DFT results

Task: estimate the one-shot HSE06 on r2SCAN+rVV10 orbitals and geometries result for a substrate-free TiO2 film (tetragonal rutile, P42/mnm) with (110) orientation and 6 layers of cations ((2×1) slab cell, clean, 1 Sr-for-Ti substitution and 1 V_O per 38 Å² surface unit cell, dopants in the surface cation plane) (remark: not checked against measurements; one-shot gaps come out too wide in this compound; the k-mesh can miss a band edge).
Answer: electron affinity of the surface near the dopants 3.32 eV, electron affinity of the far surface 4.47 eV and theoretical band gap Eg (counting any surface states) 3.86 eV

Task: estimate the r2SCAN+rVV10 on r2SCAN geometries result for the recoil ejection of Zn from the surface of clean wurtzite ZnO(10-10) surface (primary knock-on atom Zn, 0.34 Å deeper than the outermost atom, 3 Zn–O bonds to the slab, directed along the normal toward vacuum, 1.34 nm² cell, 0 K) (remark: not checked against measurements).
Answer: ΔE for removal of neutral Zn to infinity (all atoms frozen) 6.67 eV

Q: What does ωB97M-V//ωB97X-D3(BJ) give for the vapor-phase ligand metathesis of IrH(CO)4 with Zn(C2H5)2 giving Ir(C2H5)(CO)4 and ZnH(C2H5) (remark: not checked against measurements)?
A: The H(products) − H(reactants) at 298 K is 43.3 kJ mol⁻¹, the ΔG_rxn (100 °C, 1 bar) is 47.4 kJ mol⁻¹, the ΔG_rxn (200 °C, 1 bar) is 48.1 kJ mol⁻¹, the ΔG_rxn (300 °C, 1 bar) is 48.6 kJ mol⁻¹ and the ΔG_rxn (400 °C, 1 bar) is 49.1 kJ mol⁻¹.

Task: estimate the r2SCAN result for a complex of O-site S and interstitial Cu in monoclinic HfO2 (+1 charge state, on the oxygen site with 3 hafnium neighbors between 2.04 and 2.14 Å) (remark: such values missed their lab check).
Answer: O 1s initial-state CLS (binding-energy scale, perfect-crystal reference) of one atom at a distance of 2.4 Å from the defect centre 0.86 eV, O 1s initial-state CLS (binding-energy scale, perfect-crystal reference) of one atom at a distance of 2.6 Å from the defect centre 0.64 eV, initial-state O 1s ΔBE referenced to the defect-free host (1 atom, distance to defect center 2.7 Å, algebraic minimum over 2 nonequivalent sites at that distance) 0.25 eV, initial-state ΔEB(O 1s) w.r.t. perfect crystal (one atom at r = 2.7 Å from defect center, higher-valued of 2 site types at this r) 0.73 eV, initial-state O 1s ΔBE referenced to the defect-free host (1 atom, distance to defect center 2.8 Å, algebraic minimum over 2 nonequivalent sites at that distance) 0.19 eV and initial-state ΔEB(O 1s) w.r.t. perfect crystal (one atom at r = 2.8 Å from defect center, higher-valued of 2 site types at this r) 0.25 eV